Simulation summary

Crystal	Case	Theory	Remark	Result
surface of dried amorphous SiO2, with exposed Si atoms under strain and 1.4 free OH per square nanometre	C atom (in C9H24N3Zr; bonded to 2 H, N and C; C-N 1.45 Å, C-C 1.53 Å; one of 2 alike) of reacted Zr(NEtMe)4 (split into C9H24N3Zr (on O and Si) and C3H8N (on Si)), adsorbate coverage of 0.69 per nm²	r²SCAN on r²SCAN+rVV10 geometries	one small patch, and a learned potential made the glass; the surface is metastable, as it has a lower form; other products may be lower	ground-state partial charge on C from Bader analysis 0.41 e; final-state Bader charge of C, including the core-hole charge -0.74 e; adsorbate Bader electron gain in the core-hole state (overstates charge transfer) 0.14; range of initial-state C 1s core-level shifts among like atoms (max − min) 0.07 eV
(2×2)-O/Ru(0001) (0.25 ML, hcp hollow)	C atom (in C8H10O2Ru; bonded to O and Ru, and to 3 Ru of the surface; one of 2 alike) of the adsorbed product of the step Ru(dmbd)(CO)3 → Ru(dmbd)(CO)2* + CO* (dmbd = 2,3-dimethylbutadiene), adsorbate coverage of 0.99 per nm²	r²SCAN on r²SCAN+rVV10 geometries	the product may have lower forms	ground-state partial charge on C from Bader analysis 0.52 e; final-state Bader charge of C, including the core-hole charge -0.19 e; adsorbate Bader electron gain in the core-hole state (overstates charge transfer) 1.09
clean α-Al2O3(0001) surface	C atom (in C2H6N; bonded to 3 H and N; one of 2 alike) of reacted Ta(NMe2)5 (split into C8H24N4Ta (on Al and O) and C2H6N (on Al)), adsorbate coverage of 0.73 per nm²	r²SCAN on r²SCAN+rVV10 geometries	other products may be lower	ground-state partial charge on C from Bader analysis 0.47 e; final-state Bader charge of C, including the core-hole charge -0.73 e; adsorbate Bader electron gain in the core-hole state (overstates charge transfer) 0.10
F-terminated m-HfO2(-111) (18.3 F nm⁻²)	C atom (in CH3Al; bonded to 3 H and Al) of reacted AlMe3 (split into CH3Al (on F) and C2H6 (with no bond to the surface)), adsorbate coverage of 0.76 per nm²	r²SCAN on r²SCAN+rVV10 geometries	the surface is metastable, as it has a lower form; other products may be lower	ground-state partial charge on C from Bader analysis -0.78 e; final-state Bader charge of C, including the core-hole charge -1.40 e; adsorbate Bader electron gain in the core-hole state (overstates charge transfer) 0.11